Within r²SCAN, for one domain at 0 K, Li2BaSnS4 in I-42m is found to have an abs(d_33) of 0.0 pC/N.

digallium pentatelluride (Ga2Te5) in I4/m was studied in r²SCAN+rVV10, where its net magnetization equals 0.00 μB/atom.